tetragonal TiRh, ε_biax = +3.6% in the (001) plane, all other strains zero by SevenNet-0 (machine-learned potential) => total energy per atom referenced to zero strain 38.63 meV/atom, average in-plane normal stress (+ tensile, − compressive) 10.95 GPa
TiCo6Ge6 [P6/mmm], -4.5% biaxial strain in the (0001) plane, other dimensions held by PBEsol (remark: doubtful) => total energy per atom referenced to zero strain 81.73 meV/atom